When C₁₃H₁₅ClO (P1̄, no. 2) is calculated with r2SCAN+rVV10, the energy above hull is 155 meV/atom, the cohesive energy is 4.78 eV/atom and the density is 1.35 g/cm³.

When Sm₂Al₃Ge₄ (Cmce, no. 64) is calculated with r2SCAN meta-GGA, the reflectance (450 nm) is 61 %, the reflectance (550 nm) is 63 %, the reflectance (633 nm) is 62 % and the reflectance (650 nm) is 62 %.

We ran r2SCAN meta-GGA on Sr2ZnGe2Si (P63/mmc) and found that its wavelength (dip in reflectance) is 480 nm and its reflectance (dip in reflectance) is 45 %.

We ran r2SCAN meta-GGA on Ge₂ON₂ (Imm2, no. 44) and found that its hydrostatic bulk modulus is 79.0 GPa.

We ran r2SCAN shifted to the HSE06 gap on CsLiThF₆ (P312, no. 149) and found that its refractive index at long wavelengths is 1.42, its electronic permittivity is 2.03, its refractive index at 589 nm is 1.43, its birefringence at long wavelengths is 0.013, its birefringence at 589 nm is 0.013 and its Abbe number is 84.

We ran r2SCAN+U on CrTiO4 (C2/m) and found that its shear modulus is 71.7 GPa, its Young's modulus is 192 GPa, its Poisson ratio is 0.33, its density is 3.95 g/cm³, its hydrostatic bulk modulus is 193 GPa and its universal anisotropy index is 0.90.

When PtSnTe4 (P2/m) is calculated with r2SCAN+rVV10, the plasma frequency is 2.40 eV, the rms Fermi velocity is 5.21 ×10⁵ m/s, the resistivity times mean free path is 48.0 ×10⁻¹⁶ Ω m², the lowest plasma frequency is 2.13 eV, the highest plasma frequency is 2.72 eV and the resistivity times mean free path along best axis is 37.8 ×10⁻¹⁶ Ω m².

We ran r2SCAN meta-GGA on FeCoIrGa (F-43m) and found that its electrons per atom (filled shells, Ga 4s) is 1.2, its band centre from the Fermi level (filled shells, Ga 4s) is -8.07 eV, its electrons per atom (filled shells, Ga 4p) is 2.6 and its band centre from the Fermi level (filled shells, Ga 4p) is -4.50 eV.

When Na₄CaU₃N₈ (R3̄m, no. 166) is calculated with r2SCAN meta-GGA, the distance to the next valence band is 0.42 eV.

When Pb₄CmF₁₁ (R3m, no. 160) is calculated with r2SCAN meta-GGA, the mean Bader basin volume (Pb) is 20.6 Å³, the mean Bader basin volume (Cm) is 16.2 Å³ and the mean Bader basin volume (F) is 13.9 Å³.

When BaCuOsO₆ (C2, no. 5) is calculated with r2SCAN meta-GGA, the formation energy is -1.5 eV per atom.

We ran r2SCAN meta-GGA on Au₂Ge₂Bi (I4/mmm, no. 139) and found that its field gradient Vzz (Ge) is -1.89 ×10²¹ V/m², its field gradient's asymmetry (Ge) is 0.00, its quadrupole coupling size (Ge) is 8.94 MHz, its highest NQR line (Ge) is 1.49 MHz, its field gradient Vzz (Bi) is -25.4 ×10²¹ V/m² and its field gradient's asymmetry (Bi) is 0.00.

We ran r2SCAN meta-GGA on Co₂NiCu (R3̄m, no. 166) and found that its magnetisation is 1.16 T and its spin polarisation at Fermi level is -68 %.

We ran r2SCAN meta-GGA on V₂CrCo₃Ga₂ (Pn3̄m, no. 224) and found that its mean Bader basin volume (V) is 9.9 Å³, its mean Bader basin volume (Cr) is 11.3 Å³, its mean Bader basin volume (Co) is 12.9 Å³ and its mean Bader basin volume (Ga) is 12.7 Å³.

We ran r2SCAN+rVV10 on TcC5O5Br (Pnma) and found that its nearest neighbours (C–O) is 1.13 Å, its nearest neighbours (Tc–C) is 1.91 Å and its nearest neighbours (Tc–Br) is 2.63 Å.

When 99Ru Mössbauer spectroscopy of BaRu₃Sn₆ (Cmcm, no. 63) is calculated with r2SCAN meta-GGA, the mean isomer shift against Ru metal is -0.59 mm/s.

We ran r2SCAN meta-GGA on FeSeS (P2₁/c, no. 14) and found that its field gradient Vzz (Fe) is -2.64 ×10²¹ V/m², its field gradient's asymmetry (Fe) is 0.84, its field gradient Vzz (Se) is 33.0 ×10²¹ V/m², its field gradient's asymmetry (Se) is 0.27, its field gradient Vzz (S) is 14.0 ×10²¹ V/m² and its field gradient's asymmetry (S) is 0.24.

We ran r2SCAN meta-GGA on La₄FeSn₈ (Pmm2, no. 25) and found that its electrons per atom (filled shells, La 5d) is 2.2, its band centre from the Fermi level (filled shells, La 5d) is -1.97 eV, its electrons per atom (filled shells, La 4f) is 0.1, its band centre from the Fermi level (filled shells, La 4f) is -1.34 eV, its electrons per atom (filled shells, Fe 3d) is 6.7 and its band centre from the Fermi level (filled shells, Fe 3d) is -2.77 eV.

When RaGdSi₄N₇ (P6₃mc, no. 186) is calculated with r2SCAN meta-GGA, the other spins edge below the valence band top is 0.08 eV and the other spins edge above the conduction band bottom is 0.06 eV.

We ran r2SCAN+rVV10 on C16H20N2OS (P-1) and found that its electron effective mass is 8.70 electron masses.

We ran r2SCAN meta-GGA on ScFe3Ge2 (P63/mmc) (remark: metallic, and in good metals electrons carry most of the heat) and found that its bulk over shear modulus is 1.94, its longitudinal sound speed is 5.23 km/s, its transverse sound speed is 2.89 km/s, its mean sound speed is 3.22 km/s, its Debye temperature is 391 K and its minimum lattice thermal conductivity is 1.0 W/(m K).

We ran r2SCAN meta-GGA on SrCuSn₃ (I4mm, no. 107) and found that its field gradient Vzz (Sr) is 0.52 ×10²¹ V/m², its field gradient's asymmetry (Sr) is 0.00, its quadrupole coupling size (Sr) is 3.87 MHz, its highest NQR line (Sr) is 0.644 MHz, its field gradient Vzz (Cu) is -1.14 ×10²¹ V/m² and its field gradient's asymmetry (Cu) is 0.00.

When Sc₂AuSe (R3̄m, no. 166) is calculated with r2SCAN meta-GGA, the unscreened plasma energy of free electrons is 3.73 eV, the least unscreened plasma energy over polarisations is 3.56 eV, the lowest plasmon is 11.99 eV, the sunlight absorbed by an opaque piece is 51 %, the daylight through a 10 nm film is 39 % and the width of hyperbolic range is 0.00 eV.

When LiHgOCl (Pmma, no. 51) is calculated with r2SCAN+rVV10, the computed least direct gap is 2.26 eV and the computed band gap with spin-orbit coupling is 2.21 eV.

We ran r2SCAN+U on Zn₂VO₄ (Imma, no. 74) and found that its formation energy is -2.0 eV per atom.

When rocksalt ScBi (Fm3̄m, no. 225) is calculated with HSE06 hybrid DFT, the computed band gap with spin-orbit coupling is 0.00 eV.

We ran r2SCAN+U on CaMn₃O₆ (Cmc2₁, no. 36) and found that its formation energy is -2.2 eV per atom.

When Tb₂Ni₂Sn (Immm, no. 71) is calculated with r2SCAN meta-GGA, the resistivity times mean free path along worst axis is 22.1 ×10⁻¹⁶ Ω m².

When Ca₃Co₄O₉ (P1, no. 1) is calculated with r2SCAN+U, the electron mass (along a) is 11 m_e.

We ran r2SCAN shifted to the HSE06 gap on LiCu₂PdCl₆ (P1, no. 1) and found that its computed onset above band gap is 0.00 eV, its onset of direct absorption at 10 per μm is 0.78 eV and its efficiency of an ideal solar cell 0.5 μm thick by direct absorption is 25.0 %.

We ran r2SCAN+U on MgMnAsO6 (P-31c) and found that its field gradient Vzz (O) is 6.46 ×10²¹ V/m², its field gradient's asymmetry (O) is 0.96, its quadrupole coupling size (O) is 4.00 MHz and its highest NQR line (O) is 1.06 MHz.

When Sc₃Zn₂Al₄ (C2/m, no. 12) is calculated with r2SCAN meta-GGA, the elastic constant (C11) is 190 GPa, the elastic constant (C12) is 45.0 GPa, the elastic constant (C13) is 27.2 GPa, the elastic constant (C22) is 201 GPa, the elastic constant (C23) is 45.9 GPa and the elastic constant (C33) is 180 GPa.